Q: What does PBE give for Pt substituting for Cu (site 1 of 2) in Cu2ZnGeSe4 (I-4) (1 in 8) (remark: doubtful: it includes the strain energy of another functional's geometry)?
A: The ΔE$_{sub}$ is 1.12 eV.

Q: What does SevenNet-0 (machine-learned potential) give for an Al dopant on a Ge site in GeSe$_{2}$ (P$\bar{3}$m1) (1 in 9) (remark: doubtful: it includes the strain energy of another functional's geometry)?
A: The ΔE$_{sub}$ is -1.30 eV.

Task: estimate the r2SCAN result for Sn substituting for Pb in PdPb2 (I4/mcm) (1 in 16).
Answer: electronic DOS in a window of about ±0.4 eV centered on the Fermi energy 0.451 states/eV per atom

Task: estimate the PBE result for InGa$_{3}$PBi$_{2}$Sb (Cm).
Answer: enthalpy of formation -0.05 eV per atom